Computed values

Calculations on a vanadium atom occupying a carbon lattice site in 3C-SiC (q = +3, V relaxed off-site to a vacancy–interstitial-like geometry, no electron–phonon scattering, defect density 1e20 cm⁻³) with HSE06 (partly with r²SCAN force constants) + T-matrix and Boltzmann transport (remark: the same calculation in r2SCAN missed its lab check on dopants that give free carriers; the defect's scattering is probably a little low; may not be converged in the phonon mesh) yield a suppression of the phonon thermal conductivity at 300 K of 67 % and an increase in thermal resistivity at 300 K of 3.8 m K/kW.